formula	space group	system	method	remark	result
Ba2ScBiO6	#225	Sn substitutional on Bi (SnBi), 1 in 4	r2SCAN meta-GGA	-	ΔE_sub -0.98 eV
VPO5	#129	nanosheet, 1 layer	r²SCAN+D3(BJ)	-	cleavage energy 0.37 J/m^2
LaSc5Zn4	#123	(110) slab, 4.7 Å film	HSE06 hybrid DFT	-	work function φ 3.37 eV
NbMnAu2	#123	neutral Nb interstitial (Nb_i), 32-atom cell	DFT (PBEsol)	doubtful	mean density of states in a window of roughly ±0.4 eV centred on EF 0.761 states/eV per atom; degree of spin polarisation around EF -2.95 %; net spin magnetisation per cell 3.729 μB; maximum spin magnetic moment on a single atom 3.686 μB
Rb2CaCl2I2	#139	-	optB88-vdW	-	harmonic mean of the directional hole effective masses 1.276 m_e
Zr2TiMnS6	#146	Co substitutional on Mn (CoMn), 1 in 4	DFT (PBEsol)	-	mean density of states in a window of roughly ±0.4 eV centred on EF 0.487 states/eV per atom; degree of spin polarisation around EF -19.79 %; net spin magnetisation per cell 12.43 μB; maximum spin magnetic moment on a single atom 3.660 μB
2H-YCuO2	P63/mmc	Na substituting for Cu, 1 in 8	HSE06 hybrid DFT	doubtful: it includes the strain energy of another functional's geometry	ΔE_sub -0.84 eV
InGa2P2Sb	#8	-	MACE-MPA-0 (machine-learned potential)	-	cell volume per atom 25.5 A^3/atom
DyFe4Si2	#136	(100) slab, 3.5 Å film	DFT (PBEsol)	-	mean density of states in a window of roughly ±0.2 eV centred on EF 1.605 states/eV per atom; degree of spin polarisation around EF -67.38 %; maximum spin magnetic moment on a single atom 4.620 μB
Cu2ZnSiS2Te2	Fmm2	As substituting for Te, 1 in 8	DFT-LDA	doubtful: it includes the strain energy of another functional's geometry	ΔE_sub 0.10 eV
Nb3W4Mo4	-	(100) film, about 14 Å thick (on the ordered crystal's own axes), with Ta for the outermost W	r2SCAN meta-GGA	-	work function φ 3.83 eV
BeH2O2	#19	-	HSE06 hybrid DFT	-	theoretical largest eigenvalue gap in the neighborhood of the Fermi level 7.488 eV; theoretical energy gap between occupied and unoccupied states 7.488 eV